Calculated properties

At the r2SCAN level, MoPt12In3 [P4/mmm] shows a nearest neighbours (Mo–Pt) of 2.74 Å, a nearest neighbours (Pt–Pt) of 2.74 Å and a nearest neighbours (Pt–In) of 2.81 Å.
At the r2SCAN level, CuMgScS3 [P21/m] shows an electrons per atom (filled shells, Cu 3d) of 9.7, a band centre from the valence band top (filled shells, Cu 3d) of -2.64 eV, an electrons per atom (filled shells, Sc 3d) of 1.7, an electrons per atom (filled shells, S 3p) of 5.0 and a band centre from the valence band top (filled shells, S 3p) of -3.60 eV.
According to r2SCAN, La2Pr2O4Se3 [Amm2] has an energy of formation of -3.06 eV per atom.
At the r2SCAN level, ScZrTi2N4 [P2/m] shows a nearest neighbours (Ti–N) of 2.15 Å, a nearest neighbours (Sc–N) of 2.22 Å and a nearest neighbours (Zr–N) of 2.24 Å.
According to r2SCAN+U, Ca2TiWO6 [P21/c] has a mean Bader charge (Ca) of 1.60 e, a mean Bader charge (Ti) of 2.35 e, a mean Bader charge (W) of 2.51 e and a mean Bader charge (O) of -1.34 e.
According to r2SCAN shifted to the HSE06 gap, TlSiF5 [Imm2] has a refractive index at long wavelengths of 1.47, an electronic permittivity of 2.16, a refractive index at 589 nm of 1.48, a birefringence at long wavelengths of 0.006, a birefringence at 589 nm of 0.006 and a Abbe number of 48.
At the r2SCAN level, Co5Si [Cmmm] shows a bulk modulus of 183 GPa.
At the r2SCAN+rVV10 level, C8H8F6N2O4S2 [Cc] shows a hole mass (along b) of 17 m_e and a hole mass (at 17° from c) of 24 m_e.
At the r2SCAN+rVV10 level, NaSrI3 [P-6] shows a volume of 42.7 Å³ per atom.
At the r2SCAN level, PbB12H12 [P31c] shows a mean Bader charge (Pb) of 1.41 e, a mean Bader charge (B) of 0.50 e and a mean Bader charge (H) of -0.62 e.
According to r2SCAN+rVV10, KCuInCl6 [C2] has an effective density of valence states at 300 K of 5e+20 per cm³, a distance to the next valence band of its spin of 0.55 eV and a distance to the valence top of the other spin of 0.18 eV.
According to r2SCAN, NbNi2Al5 [I4/mmm] has an elastic constant (C11) of 277 GPa, an elastic constant (C12) of 68.7 GPa, an elastic constant (C13) of 100 GPa, an elastic constant (C33) of 246 GPa, an elastic constant (C44) of 114 GPa and an elastic constant (C66) of 90.8 GPa.
At the r2SCAN + spin-orbit coupling level, C15H8O4 [P-1] shows a valence spin splitting of 0.00 meV, a valence spin splitting coefficient α of 0.00 eV Å, a conduction spin splitting of 0.00 meV and a conduction spin splitting coefficient α of 0.00 eV Å.
According to r2SCAN, Nb4VRh5 [P4/mmm] has an energy of formation of -0.45 eV per atom.
At the r2SCAN level, CsMoHP2O9 [P21/c] shows an elastic constant (C46) of 2.0 GPa.
At the r2SCAN+rVV10 level, Rb2PtP2 [Cmcm] shows a computed least direct gap with spin-orbit coupling of 0.91 eV.